First-principles data

1. B1 C1 Nb3 (Pmc2$_1$, orthorhombic): optB88-vdW (remark: doubtful: it includes the strain energy of another functional's geometry) formation energy referenced to the P4/mbm phases of Nb$_3$B$_2$ and Nb$_3$C$_2$ 4.023 meV atom⁻¹